rev-vdW-DF2 run on α-cristobalite SiO2(101) with 4.9 single silanols per nm², band of the Si-O stretch of OH bonded to Si and Zn (one mode per cell) at the reacting site before the step Zn-O-H* + HfCl4 → Zn-O-HfCl3* + HCl (earlier: ZnMe2 binds at O-H and loses Me as CH4, then H2O replaces the grafted group's Me with OH, releasing CH4), 1.6 nm² cell finished: mean length of the stretching bonds = 1.672 Å
rev-vdW-DF2 run on otherwise H-covered Si(110), band of the symmetric B-H stretch of BH2 bonded to two Ge (one mode per cell) at the reacting site after the step B2H6(g) → BH3* + BH3(g) (at two bonded surface atoms (bare Ge and bare Ge)), 1.3 nm² cell (remark: the product may have lower forms) finished: mean length of the stretching bonds = 1.201 Å
PBEsol run on clean amorphous InGaZnO₄ surface, band of the symmetric C-H stretch of CH3 bonded to Ga (one mode per cell) at the reacting site after the step AlMe2* → AlMe* + Me* (earlier: AlMe3 monomer dissociates at its bond to Me), lateral cell size 1.2 nm² (remark: one small patch, and a learned potential made the glass; the product may have lower forms) finished: mean length of the stretching bonds = 1.101 Å
PBEsol run on β-Si₃N₄(0001) (NH₂: 6.0 nm⁻², NH: 6.0 nm⁻²), band of the C-N stretch of N bonded to C and Mo (mixed with the rock of CH3 bonded to C; skeletal bend at C bonded to three C and N; the lower in wavenumber of 2 such; one mode per cell) at the reacting site after the step N-H* + Mo(NtBu)2(NMe2)2 → N-Mo(NtBu)2(NMe2)* + HNMe2, lateral cell size 1.5 nm² (remark: the product may have lower forms) finished: mean length of the stretching bonds = 1.449 Å
r²SCAN+rVV10 run on pristine Ru(0001) slab, band of the symmetric Ru-F stretch of F bonded to three Ru (one mode per cell) at the reacting site before the step WF5* → WF4* + F* (earlier: WF6 dissociates at its bond to F), lateral cell size 1.0 nm² finished: mean length of the stretching bonds = 2.245 Å, Cartesian force constant between the bond's two atoms (along the bond) = 2.3 eV/Å²